Calculated properties

formula & space group & case & theory & remark & result \\
\hline
substitutional N on the O site in amorphous In-Ga-O (In:Ga = 1:2) & - & Fermi level at the conduction band minimum, against ½N2 and ½O2 & HSE06 & a learned potential made the glass; not checked against measurements, and a related check on crystals missed; a single hole may be bound too weakly & standard deviation of the defect formation energy across sites (q = 0) 0.33 eV \\
the aqueous cleavage of the Si-O bond of Si(OH)F2-OSiH3 (a cluster model of SiO2) by water (helped by HF) & - & 3 further explicit waters, etchant at 1 mol/L, associative path & ωB97M-V/C-PCM//B3LYP-D4 & this method missed its lab check & free energy of adduct intermediate IM3 with respect to the isolated reactants at 25 °C 54.4 kJ/mol; ΔG$_{TS4}$ relative to the sum of the isolated reactants (Si-O scission, T = 25 °C) 57.2 kJ/mol; Gibbs free energy change from the separated reactants to the product complex at 25 °C 45.7 kJ/mol \\
the aqueous reaction HF + Al(OH)2(OAlF(OH)(H2O))(H2O) → AlF2(OH)(H2O) + Al(OH)3(H2O) & - & undissociated molecules at 1 mol/L in pure water, no explicit solvent & PBE0-D3(BJ)/SMD//B3LYP-D4 & checked against only a few measurements; the continuum hydrates HF too weakly & Δ$_{r}$G(25 °C) -11.6 kJ/mol \\
the reaction CCHCHC(CH)CHC* → CCHCHCCHC* + CH* on Ru(0001) & - & - & harmonic transition-state theory on optB88-vdW//rev-vdW-DF2 & the same calculation in rev-vdW-DF2 missed its lab check on barriers & log₁₀ of the forward rate constant k$_{f}$ (s⁻¹) at 200 °C 8.0; log₁₀ of the forward rate constant k$_{f}$ (s⁻¹) at 300 °C 8.9; log₁₀ of the forward rate constant k$_{f}$ (s⁻¹) at 400 °C 9.6; log10 of the reverse rate coefficient in s⁻¹ per surface site at 300 °C, for unit coverages of the reacting species 4.1 \\
decomposition of surface-bound CCCH(O)O to surface-bound CCCHO and oxygen adatom on Mo(321) & - & - & optB88-vdW//rev-vdW-DF2 & not checked against measurements & ΔE of reaction with adsorbates at infinite separation -1.50 eV \\
GaAs (F-43m) with Zn on 3.12% of the Ga sites (6.9×10²⁰ cm⁻³) & - & periodic array of neutral dopants, at the undoped r2SCAN lattice & r2SCAN & not checked against measurements & spin-orbit correction to the Fermi level's depth below the valence band maximum of the undoped host with rigid bands at the same hole density 0.097 eV \\
amorphous HfO2 on amorphous In3GaZn2O8 & - & Hf atom (bonded to 7 O at 2.03 to 2.22 Å; 2.1 Å from the defect's centre; 6.1 Å into the amorphous HfO2 from the interface) at an O vacancy (charge +2; 4.4 Å into the amorphous HfO2 from the interface) in a stack & HSE06 ΔSCF & atoms' shifts narrowly missed their lab check; one small model of the interface; includes a wider rearrangement of the stack; atoms move off their sites; the defect has rebonded away from its first site; the frozen core made Hf's shifts 21% too large in test molecules & Hf 4f BE shift (reference: mean peak position inside the amorphous HfO$_{2}$, defect absent) 0.26 eV \\
amorphous In-Ga-Zn oxide (In:Ga:Zn = 1:2:1) & - & 99 O atoms, defect-free, quenched sample 4 & r²SCAN with semicore states & such values missed their lab check; a learned potential made the glass & ¹⁷O C_Q magnitude averaged over all sites 4.35 MHz; average absolute ¹⁷O NQCC (C_Q) across the 65 sites bonded to 3 metal cations 5.19 MHz; average absolute ¹⁷O NQCC (C_Q) across the 33 sites bonded to 4 metal cations 2.64 MHz \\
Mg$_{2}$Ir$_{5}$SiB$_{2}$ & No. 127 & r2SCAN structure & r²SCAN + Boltzmann transport with a constant mean free path & this method missed its lab check; the mean Hall coefficient's sign depends on the scattering that is assumed; the bands' parts of the mean Hall coefficient nearly cancel, so unequal scattering could change even its sign; so anisotropic that a polycrystal's value can lie far from the mean & ordinary R$_{H}$ at 295 K (H ∥ a, low-field limit, negative if electron-like) 4.30 ×10⁻¹⁰ m³/C; normal Hall coefficient at 295 K in a weak magnetic field parallel to c (negative for n-type conduction) -12.4 ×10⁻¹⁰ m³/C; direction-averaged ordinary low-field Hall coefficient R$_{H}$ at 295 K (negative for electrons) -1.25 ×10⁻¹⁰ m³/C \\
InGaZnO$_{4}$ (amorphous, 6.9 surface OH per nm²) & - & N atom (in C10H31N5Ta; bonded to H, 2 C and Ta; donating an H bond to O) of reacted Ta(NMe2)5 (turned into C10H31N5Ta (with H from the slab, on Ga and O)), coverage 0.86 per nm² & r²SCAN ΔSCF on r²SCAN+rVV10 geometries & its lab check passed, but had no case like this; one small patch, and a learned potential made the glass; the surface is metastable, as it has a lower form; other products may be lower & N 1s XPS peak position on a binding-energy scale zeroed at the adsorbate-free surface's vacuum level and calibrated with one measured line 403.86 eV \\
Ta adatom on Cu(110) & - & - & r²SCAN+rVV10 & this method missed its lab check on metal adatoms; the adatom is metastable, as it's lower once it enters or rearranges the surface & E$_{ads}$ (vs. isolated atom, negative = bound) -5.263 eV \\
gas-phase dissociation HfCl(NMe2)⁺ → HfCl + NMe2⁺ & - & - & ωB97M-V//ωB97X-D3(BJ) & not checked against measurements; a ground state's spin is unsure; the ion is taken intact, though it has a lower isomer & dissociation energy (T = 0 K) 6.21 eV \\
pristine Au(111) & - & ordered monolayer of the carboxylic acid C13H26O2 (R-COOH → RCOO* + ½ H2, R = dodecyl), 5.49 molecules per nm², 2 per cell & optB88-vdW on rev-vdW-DF2 geometries & not checked against measurements; noisy by about 0.05 eV; without the herringbone reconstruction & bare-substrate work function 5.49 eV \\
SiC & P63mc & 4H polytype, in uniaxial strain normal to (11-20), lateral lattice held & r2SCAN & not checked against measurements & ideal strength under uniaxial strain (first maximum of the true stress) 59.0 GPa; critical engineering strain ε$_{c}$ at peak tensile stress 27 %; ratio of theoretical strength to longitudinal modulus 0.112 \\
pristine β-Si$_{3}$N$_{4}$(0001) & - & etch step CH3Cl(g) → CH3 (on 1 N) + Cl (on 1 Si) (CH3Cl breaking its C-Cl bond), 1.50 nm² cell & rev-vdW-DF2//r²SCAN+rVV10 & not checked against measurements; the surface is metastable, as it has a lower form & adsorption energy before reaction (negative if bound) -1.01 eV; energy change from the separated reactants to the product -2.54 eV \\
single Ta atom on free-standing monolayer 1H-MoSe$_{2}$ with one Se of the top layer substituted by O & - & - & r²SCAN+rVV10 & not checked against measurements; the atom pulls one of the sheet's from its place; a trap on the path costs more to leave; leaving the opening costs more & E$_{a}$ for penetration of the sheet from above, from the landing site 0.85 eV; penetration barrier from below, relative to the landing site 1.81 eV \\